[r²SCAN] olivine-type Mg2SiS4: electronic permittivity by r2SCAN = 4.61
[r2SCAN+U] calcium iron titanium oxide CaFe3Ti4O12 in Im-3: density = 4.69 g/cm³, energy above competing phases = 29 meV/atom
[r2SCAN+rVV10] sodium gallium sulfide Na2Ga2S3 in C2/m, (131) slab: surface energy = 0.5 J/m²
[PET-OMat, anharmonic (SCPH), static frequency at 300 K, on a structure that the potential relaxed and DFT didn't] M-fergusonite NbLuO4, temperature: 300: static frequency of the lowest optical mode at Γ at 300 K by SCPH in a learned potential = 104 cm⁻¹
[a hydrogen-like model (on r2SCAN+rVV10's band mass)] Bi4Te3Se3 in R3m, point defect Mg_i (remark: a hydrogen-like estimate): defect's donor level, below the conduction-band bottom = 0.00 eV, defect's deepest level, from the nearer band edge = 0.00 eV
[r²SCAN] lithium cadmium zinc phosphide Li2CdZnP2 in R3m: volume = 17 Å³ per atom
[r²SCAN] Ti-Nb-Mo compound TiNb2Mo in Fm-3m: density = 8.03 g/cm³, energy above competing phases = 51 meV/atom, cohesive energy = 5.82 eV/atom, states at Fermi level = 1.05 per eV per atom
[HSE] orthorhombic Nb2BaO6 in C222_1: formation energy = -2.9 eV per atom
[r²SCAN] tungsten silicide W3Si4 in I4/mmm: shear modulus = 193 GPa, Young's modulus = 459 GPa
[r²SCAN] iron aluminum silicide Fe5AlSi4 in C2/m: shear modulus = 167 GPa, Young's modulus = 415 GPa
[r²SCAN] Fe-Pt-Al compound Fe2Pt3Al in Cmmm: largest atomic moment = 3.32 μB, magnetisation = 0.99 T, size of the spin polarisation at Fermi level = 49 %, lead of parallel spins over the best other order = 28 meV per magnetic atom
[HSE] LiAlO2 in Pna21: computed band gap = 6.9 eV
[r²SCAN] lanthanum zinc germanide LaZn3Ge in Cmcm, (131) slab: work function = 3.8 eV
[r²SCAN] potassium copper thorium sulfide K2Cu2ThS4 in C2/m: magnetic moment = 0.0 μB per atom
[r2SCANh] magnesium hafnium tin phosphide Mg16HfSn15P32 in I-4: volume = 25 Å³ per atom
[r²SCAN] Sr-Ag-Au compound SrAg2Au4 in I4/mmm, (110) slab: surface energy = 0.7 J/m²
[r²SCAN] ScZr2Ga2 in P4/mbm: bulk modulus = 106 GPa
[r2SCAN+rVV10] ZrMoN in P4/nmm: elongation of the equilibrium shape = 1, flatness of the equilibrium shape = 1.33, share of the equilibrium shape on its main form of face = 51 %, mean surface energy of the equilibrium shape = 2.199 J/m², formation energy of a 5 nm particle = -1.059 eV per atom, sphericity of the equilibrium shape = 0.82
[r²SCAN] Fe-Co-Ga compound FeCo5Ga2 in I4/mmm, (114) slab: surface energy = 2.0 J/m²
[r2SCAN+rVV10] potassium copper scandium selenide KCuSc2Se4 in Cmcm: shear modulus = 32 GPa, Young's modulus = 80 GPa
[r²SCAN] La-Pt-In compound La3Pt4In4 in Immm: volume = 23 Å³ per atom
[r²SCAN] mercury beryllium telluride HgBeTe2 in I-42d, (110) slab: surface energy = 0.3 J/m²
[r²SCAN] strontium iridium oxide Sr3Ir2O9 in R-3c: bulk modulus = 91 GPa
[r2SCAN+rVV10] TbB in Cmcm (remark: 4f moments left out): magnetic moment = 0.0 μB per atom
[rev-vdW-DF2] Sb2TeSe2 in R3m: computed band gap = 0.3 eV
[RPBE] face-centered cubic Au, (211) slab: work function = 4.9 eV; vs lab value: Au (Fm-3m): work function 5 eV
[HSE] defect chalcopyrite Ga2CdTe4: formation energy = -0.5 eV per atom
[HSE] CaV2O6 in C2/m: least vertical distance from the electrons' band to the next, near its edge, in HSE06, up to 5 eV = 0.01 eV
[r2SCAN+rVV10] InSbSe in C2/m: volume = 28 Å³ per atom
[HSE] Mg4Mo2O9 in P-3c1: formation energy = -2.4 eV per atom
[r²SCAN] yttrium rhodium carbide Y6Rh2C in P2_1/c, (10-2) slab (remark: on (10−2), next to Rh and Y): energy of H2's fragments side by side in r2SCAN = -1.78 eV
[r2SCAN+rVV10] MnGa11Se30 in P1: computed band gap = 0.5 eV